Simulation summary

According to r²SCAN+rVV10, interstitial ruthenium (Ruᵢ) in BiSbTe₃ (P2/m) (an ordered alloy) (remark: this charge state isn't settled) has a minimum Ru–Sb interatomic distance in charge state 0 of 2.70 angstrom.